Calculated properties

DFT (r2SCAN) run on Tb3SbO7 [Cmcm] finished: C11 = 269 GPa, C12 = 103 GPa, C13 = 111 GPa, C22 = 306 GPa, C23 = 123 GPa, C33 = 319 GPa
DFT (r2SCAN) run on SmFeB4 [Pbam] finished: C44 = 162 GPa, C55 = 166 GPa, C66 = 204 GPa
DFT (r2SCAN) run on MgFeIr6 [P4/mmm] finished: C11 = 386 GPa, C12 = 228 GPa, C13 = 222 GPa, C33 = 397 GPa, C44 = 175 GPa, C66 = 183 GPa
DFT (r2SCAN) run on VO2F (vanadium dioxyfluoride) [P1] finished: C44 = 16.4 GPa, C55 = 62.8 GPa, C66 = 49.4 GPa, C14 = -3.0 GPa, C15 = -3.7 GPa, C16 = -11.5 GPa
DFT (r2SCAN) run on Sc5Si4 [Pnma] finished: C44 = 72.2 GPa, C55 = 58.3 GPa, C66 = 42.9 GPa
DFT (r2SCAN) run on CoRhIr2 [C2/m] finished: C46 = 35.9 GPa
r²SCAN+rVV10 run on Bi2Te7Cl8 [P-1] finished: C44 = 8.5 GPa, C55 = 10.8 GPa, C66 = 13.2 GPa, C14 = -0.1 GPa, C15 = 4.2 GPa, C16 = -1.7 GPa
DFT (r2SCAN) run on Y2Ir4GaGe3 [P-4m2] finished: C11 = 212 GPa, C12 = 158 GPa, C13 = 145 GPa, C33 = 239 GPa, C44 = 47.6 GPa, C66 = 56.8 GPa